{"formula": "OH adsorbate on a clean IrO2(110) substrate", "case": "molecular adsorbate, areal density 0.83 nm⁻²", "xc": "vdW-DF2", "remark": "the thin slab distorts", "d_min(O_ads-Ir_surf) [Å]": 1.97}
{"formula": "COOH adsorbed on Ir(111) with a precoverage of 2.9 CH2CHCH2 nm⁻²", "case": "A = 1.03 nm²", "xc": "rev-vdW-DF2", "d_min(O–Ir), adsorbate O to surface Ir [Å]": 2.22, "d_min(C–Ir), adsorbate C to surface Ir [Å]": 1.97, "longest O–C bond in the adsorbed species [Å]": 1.35, "O–H bond length in the adsorbate [Å]": 0.98}